Calculated properties

Calculations on an NbOI2-type monolayer of NbOBr2 (at -2% strain along the halogen-bridged axis with the other axis held, uniform polarization reversal at fixed lattice) with r2SCAN+rVV10 (remark: not checked against measurements) yield a switching barrier of 17.53 meV per 8-atom cell.